We ran r2SCAN on Eu2ZnIn3 in #8 and found that its V/N is 26.6 Å³/atom.

We ran r2SCAN+rVV10 on the (110) surface plane of SrAg2GeS4 in #31 (10.6 Å film) and found that its E_vac − E_CBM is 3.21 eV.

We ran r2SCAN on zinc on the copper site (ZnCu) (7-fold site) in YCu3P2 in #164 (16.7% Zn) and found that its density of states within about 0.4 eV of the Fermi energy is 0.235 states/eV per atom.

When the (100) surface plane of Zr5Ru in #12 (10.2 Å film) is calculated with HSE06, the density of states within about 0.2 eV of the Fermi energy is 1.017 states/eV per atom.

When SrMg2Rh in #63 is calculated with r2SCAN+SOC, the V/N is 24.5 Å³/atom.

We ran MACE-MPA-0 (machine-learned potential) on the (11-20) surface plane of Y2CN2O2 in #164 (7.4 Å film) and found that its specific surface energy is 0.99 J/m2.

When the (100) surface of Pt3Au2Cu4 in C2/m (4.0 Å film) is calculated with BEEF-vdW, the vacuum work function is 5.06 eV.

When the (100) surface of Bi3InSe6 in Cmc21 (11.5 Å film) is calculated with HSE06, the E_vac − E_CBM is 3.51 eV.

When TaPtSi in #11 is calculated with optB86b-vdW, the calculated E_g is 0.00 eV.

When the (11-20) surface of Mo2Ru3Ni in P3m1 (4.1 Å film) is calculated with r2SCAN, the specific surface energy is 2.76 J/m2.

When the (110) surface plane of Heusler ZrNi2Ga in #225 (10.7 Å film) is calculated with LDA (VWN), the density of states within about 0.2 eV of the Fermi energy is 0.657 states/eV per atom.

When the (101) surface plane of Ta2Al in #140 (13.9 Å film) is calculated with PET-MAD-S 1.6 (machine-learned potential), the specific surface energy is 2.66 J/m2.

We ran HISS on a neutral vacancy on the iridium sublattice (VIr) (8-fold site) in Ir3InAl2 in #123 (24-atom cell) and found that its density of states within about 0.4 eV of the Fermi energy is 0.186 states/eV per atom.

When the (11-20) surface of Pd2CuIn in P3m1 (8.7 Å film) is calculated with HISS, the density of states within about 0.2 eV of the Fermi energy is 0.313 states/eV per atom.

We ran vdW-DF2 on the (110) surface of Sc3Zr in P4/mmm (4.5 Å film) and found that its density of states within about 0.2 eV of the Fermi energy is 2.206 states/eV per atom.

We ran PBEsol on tin on the phosphorus site (SnP) (next to 4 In) in In3Ga4P4As3 in #160 (1 in 12) (remark: doubtful: it relaxed to a cell whose proportions differ from the given one's by over 8%) and found that its substitutional energy is 1.72 eV.

When Co5Cu2 in #156 is calculated with LDA (remark: doubtful: it includes the strain energy of another functional's geometry), the ΔH_f is 0.07 eV atom⁻¹.

When the (10-10) surface plane of MgRh3In2 in #164 (3.9 Å film) is calculated with HSE03 (remark: doubtful: it includes the strain energy of another functional's geometry), the specific surface energy is 1.84 J/m2.

We ran HSE06 on the (010) surface of AgAuS2 in C2/m (3.6 Å film) and found that its density of states within about 0.2 eV of the Fermi energy is 0.574 states/eV per atom.

We ran r2SCAN+D3(BJ) on a neutral vacancy on the phosphorus sublattice (VP) (site 2 of 4) in InAl4P4As in #44 (30-atom cell, from the pure elements) and found that its formation energy E_f is 4.71 eV.

We ran HISS on the (110) surface of Co2Ni2GeSi3 in Fmm2 (4.4 Å film) (remark: doubtful: it includes the strain energy of another functional's geometry) and found that its specific surface energy is 1.07 J/m2.

When a (10-10) film of YbAuSb (about 8 Å thick, with Ag for the outermost Au) is calculated with PBEsol (remark: doubtful: the average over energy may be far from the value at the Fermi level itself, and can even change the other way), the density of states within about 0.2 eV of the Fermi energy is 3.590 states/eV per atom.

When a neutral Cu vacancy (site 2 of 3) in AuCu6Sn5 in P-6m2 (36-atom cell, from the pure elements) is calculated with r2SCAN, the formation energy E_f is 0.51 eV.

When the (010) surface plane of SrLaAgSTe2 in #63 (21.6 Å film) is calculated with HSE06, the E_vac − E_CBM is 2.44 eV.

When vanadium on the cadmium site in cadmium carbodiimide (CdCN2) in #166 (6.25% V) is calculated with PBEsol, the net magnetic moment of the simulation cell (spin only) is 3 Bohr magnetons and the maximum atom-resolved spin moment is 2.193 Bohr magnetons.

When a slab model of the (001) surface of Au5Cu4 (about 7 Å thick, with Li for the outermost Au) is calculated with LDA, the vacuum work function is 3.20 eV.

When Fe2ZrO5 in #63 is calculated with HSE06, the calculated largest energy gap near the Fermi level is 3.477 eV, the calculated energy of the lowest unoccupied state relative to the highest occupied state is 3.477 eV and the maximum atom-resolved spin moment is 4.104 Bohr magnetons.

When molybdenum on the indium site (MoIn) in D019 Ni3In (1 in 6) is calculated with HSE06, the density of states within about 0.4 eV of the Fermi energy is 0.359 states/eV per atom, the DOS spin polarization near E_F is -3.16 %, the net magnetic moment of the simulation cell (spin only) is 4.748 Bohr magnetons and the maximum atom-resolved spin moment is 0.771 Bohr magnetons.

When the (101) surface plane of RhPt2 in #141 (7.6 Å film) is calculated with r2SCAN, the calculated E_g is 0.00 eV.

When a neutral La vacancy (next to 3 Sn and 3 Te) in La6Sn2Te3S in P-1 (36-atom cell, from the pure elements) is calculated with r2SCAN+rVV10 (remark: doubtful: it includes the strain energy of another functional's geometry), the formation energy E_f is 4.09 eV.

We ran r2SCAN on Ca4InSnGe4 in #83 and found that its ΔH_f is -0.62 eV atom⁻¹.

We ran BLYP on TaNbSnO6 in Cm and found that its average electron effective mass is 1.15 m₀.